Computed values

Crystal; Space group; System; Theory; Remark; Result
Pd2Sn3; P63/mmc; -; HSE06; -; DOS near EF (about ±0.4 eV) 0.277 states/eV per atom
PbHgZn₂Te₄; Pmm2, orthorhombic; Pbᵢ× defect, 32-atom supercell, elemental reference states; r2SCAN; -; defect formation energy 1.12 eV
NbMoSeTe₃; P3m1, trigonal; -; rVV10; -; "DOS near EF (about ±0.4 eV) 0.535 states/eV per atom; spin polarization near the Fermi level -5.36 %; highest spin moment of any atom 0.351 Bohr magnetons"
Hf3Ti2In3; P63/mcm; -; r²SCAN+SOC; -; DOS near EF (about ±0.4 eV) 0.943 states/eV per atom
AgC4N3; Cm; Se substituting for C (site 3 of 3), 1 in 16; LDA; doubtful: it includes the strain energy of another functional's geometry; energy of substitution 1.71 eV
Ta₂NbWS₈; P3m1, trigonal; Vac_Nb× defect, 48-atom host supercell; LDA; -; DOS near EF (about ±0.4 eV) 0.474 states/eV per atom
Sr4IrAu; P4/mmm; (101) surface, 16.9 Å film; r2SCAN; -; "average nearest-neighbor distance 3.115 Å; geometric slab thickness excluding atomic radii 15.42 Å; minimum interatomic distance 2.977 Å"
TiMn₂O₆ (101̄0) surface; P3̄1m, trigonal; slab thickness = 16.5 Å; GAM; not the ground state; net magnetic moment μ 0.67 Bohr magnetons per atom
Y₈P₄TeSe₃; Imm2, orthorhombic; -; r2SCAN; -; E_f -1.99 eV atom⁻¹
Ti2Mn3Si; P63/mmc; neutral Mn vacancy, 36-atom cell; r2SCAN; -; DOS near EF (about ±0.4 eV) 0.962 states/eV per atom
CaMgV₄O₁₀; Amm2, orthorhombic; -; CHGNet 0.3.0 (machine-learned potential); -; Γ-point frequency of the computational cell's topmost phonon branch 910.1 cm-1
CrRu2Co; P4/mmm; neutral Cr vacancy, 32-atom cell; PBEsol+DMFT; -; "largest persistent d-electron local moment in the paramagnet 0.680 Bohr magnetons; maximum short-time (τ = 0) d-shell moment 2.240 Bohr magnetons"
Rb3NaW2O8; P-3m1; -; HSE06; -; "calculated largest energy gap near the Fermi level 6.494 eV; calculated ε(lowest unoccupied) − ε(highest occupied) 6.494 eV"
CoAg₂Al₂ (112̄0) surface; R3m, rhombohedral; slab thickness = 8.4 Å; r2SCAN; -; γ_surf 1.09 J/m2
MgSnCoF6; P312; (11-20) surface, 5.3 Å film; r2SCAN; -; conduction band minimum below the vacuum level 3.84 eV
γ-CuTi-type TiAg; -; -; PBEsol; -; DOS near EF (about ±0.4 eV) 0.582 states/eV per atom